crystal; symmetry; case; theory; remark; result
quartz (silicon dioxide); P3_221, no. 154; substitutional aluminum on the silicon site, q = 0, S = 1/2, approximately C1 symmetry; HSE06; HSE06, which gave the structure, may spread the hole too far; "net spin on all the Al atoms -0.01 electrons; net spin on all the O atoms 1.02 electrons; net spin on all the Si atoms -0.01 electrons"
TiSi2; Fddd; C54 structure, axes b < a < c, in tension along [110], other stresses relaxed; r2SCAN; -; "distance between the Si-Si neighbours that the load stretches most (at 16.2% tensile strain) 3.403 Å; distance between the Si-Si neighbours that the load stretches most (at 17.5% tensile strain) 3.578 Å"
HF(ads) on β-Si3N4(0001), surface termination 6.0 NH2/nm² + 6.0 NH/nm²; -; molecularly adsorbed at 0.67 per nm²; rev-vdW-DF2//r²SCAN+rVV10; not checked against measurements; adsorption energy (negative if bound) -0.73 eV
Ru(0001) with 1 ML of H in fcc sites; -; "surface Ru atom (bonded to 4 H and 9 Ru; 0.1 Å above the adsorbate-free surface's top heavy atom) beside reacted Br2 (split into 2 × Br (on Ru)), surface concentration Γ = 0.99 nm⁻²"; r²SCAN+rVV10; other products may be lower; "shortest bond length Ru-H 1.59 Å; longest bond length Ru-H 1.80 Å; shortest bond length Ru-Ru 2.68 Å; longest bond length Ru-Ru 2.74 Å"